r2SCAN+rVV10 run on Tl3AgU2Se6 (space group #12) finished: closest U–Se contact distance = 2.82 angstrom, closest Ag–Se contact distance = 2.89 angstrom, closest Tl–Se contact distance = 3.23 angstrom
r2SCAN+rVV10 run on IrTe6I3 (space group #167) finished: hydrostatic pressure coefficient of the energy gap = -63.7 meV/GPa, theoretical ∂E_g/∂(ln V) = 1.21 eV, theoretical volume deformation potential of the minimum direct band gap = 1.21 eV, bulk modulus B = 18.9 GPa
r²SCAN run on Sr2Pd4Zn5 (space group #69) finished: avg. Bader vol. (Sr) = 19.3 Å³, avg. Bader vol. (Pd) = 22.9 Å³, avg. Bader vol. (Zn) = 16.8 Å³
r²SCAN run on CrFe3 (space group #65) finished: Cr 3d PDOS at E_F (states/eV/Cr atom) = 0.90, Fe 3d PDOS at E_F (states/eV/Fe atom) = 0.42
r2SCAN+rVV10 run on C6H8CuN10O2 (space group #14) finished: Cu local moment = 0.69 Bohr magnetons, O local moment = 0.05 Bohr magnetons
r²SCAN run on Cr3Ru (space group #123) finished: mean Bader effective charge Q_B of Cr = 0.30 e, mean Bader effective charge Q_B of Ru = -0.90 e
r²SCAN run on LaCo4Si (space group Cmmm) finished: ΔE_f = -0.18 eV per atom
r2SCAN+rVV10 run on KPbScBr6 (space group #163) finished: closest Sc–Br contact distance = 2.66 angstrom, closest Pb–Br contact distance = 3.01 angstrom, closest K–Br contact distance = 3.22 angstrom